r²SCAN predicts that LaZnGa3 (space group I4mm, No. 107) (spin-orbit: if heavy) has a resistivity at 300 K of a square wire 8 nm wide in r2SCAN, with any correction for spin-orbit coupling of 45.7 μΩ cm.
r²SCAN predicts that ordered Hf2In2.5Al0.5 (space group P4/m, No. 83) has a volume of 21.0 Å³ per atom.
r²SCAN predicts that TbPdCu4 (space group F-43m, No. 216) (remark: 4f moments left out) has a net magnetic moment of 0.00 μB per atom.
r²SCAN predicts that GaAl2P3 (space group Imm2, No. 44) has a volume of 20.5 Å³ per atom.
Boltzmann equation in r²SCAN+D4, with Bi's mass set to 121.8 gives BiScS3 (space group P21/m, No. 11) (temperature: 300, mass of: Bi, mass: 121.8) a share of the lattice thermal conductivity that is tunnelling between modes at 300 K by the Boltzmann equation in r2SCAN, with one element's mass changed of 3.08 %, a share of the heat-carrying phonons' scattering that is by four-phonon collisions at 300 K by the Boltzmann equation in r2SCAN, with one element's mass changed of 4.1 %, a free path beyond which half of the heat is carried at 300 K by the Boltzmann equation in r2SCAN, with one element's mass changed of 84.0 nm, a lattice thermal conductivity along a at 300 K by the Boltzmann equation in r2SCAN, with one element's mass changed of 6.19 W/(m K), a lattice thermal conductivity along b at 300 K by the Boltzmann equation in r2SCAN, with one element's mass changed of 7.29 W/(m K) and a lattice thermal conductivity along c at 300 K by the Boltzmann equation in r2SCAN, with one element's mass changed of 1.36 W/(m K).
r²SCAN+U gives Sr10Fe10O29 (space group Pmmm, No. 47) (remark: the magnetic order is undecided) a largest atomic moment of 3.64 μB, a magnetisation of 0.14 T, a size of the spin polarisation at Fermi level of 56 % and a lead of parallel spins over the best other order of -2 meV per magnetic atom. Measurements on SrFeO2.9 (alloy, perovskite) find an ordered moment of 2.3 μB (for Fe, 4 K, average over Fe3+ and Fe4+, oxygen-deficient).
Boltzmann equation in r²SCAN predicts that Cu2In2TeS3 (space group C2, No. 5) has a share of the lattice thermal conductivity that is tunnelling between modes at 300 K by the Boltzmann equation in r2SCAN of 1.51 %, a ratio of the best direction's lattice thermal conductivity to the worst's at 300 K by the Boltzmann equation in r2SCAN of 1.11, a lattice thermal conductivity in its worst direction at 300 K by the Boltzmann equation in r2SCAN of 5.93 W/(m K), a mean width of the phonons, as a share of their frequency, at 300 K by the Boltzmann equation in r2SCAN of 2.49 % and a mean lattice thermal conductivity at 300 K by the Boltzmann equation in r2SCAN of 6.26 W/(m K).
HSE gives KTbZnTe3 (space group Cmcm, No. 63) (remark: 4f levels left out) a theoretical band gap of 2.01 eV.
r²SCAN, with independent particles predicts that MnFe3Al4 (space group I4/mmm) (gap: HSE06, wavelength: 193, period: 100, width: 30, height: 250) has a film's refractive index n at 193 nm of 2.08 and a film's extinction coefficient k at 193 nm of 2.18.
r²SCAN predicts that Zr6ZnIn5 (space group Cmmm) has a volume of 21.4 Å³ per atom.
r²SCAN+U gives columbite-type NiV2O6 a shear modulus of 75 GPa and a Young's modulus of 196 GPa.
r²SCAN gives HgCd4S5 (space group I-4) a theoretical band gap of 1.16 eV.